First-principles data

HSE06 predicts that Os on Hf's site in monoclinic HfO2 (space group P21/c) (charge -1, spin 1/2, about C1 symmetry, nucleus: O with 3 Hf at 2.12 to 2.26 Å and 1 Os at 2.18 Å, 2.18 Å from the atom with the most spin) has an a$_{iso}$(¹⁷O) of -9.22 MHz, a ¹⁷O dipolar hyperfine coupling T (A∥ = a$_{iso}$ + 2T) of -3.59 MHz, a C$_Q$(¹⁷O) of -2.41 MHz, a η of 0.38, a Voronoi spin population of the atom of 0.020 electrons and a s-orbital spin population in the atom's PAW sphere of 0.001 electrons.